Simulation summary

Formula & Space group & System & Functional & E$_{vac}$ − E$_{VBM}$ [eV] \\
\hline
RbBaMnO4 & Pnma & (001) surface, ending in Ba over 2 O, from the bulk band edges & HSE06 & 4.61 \\
Sr2NBr & R-3m & (0001) surface, ending in half a plane of Br over Sr, from the bulk band edges & HSE06 & 5.74 \\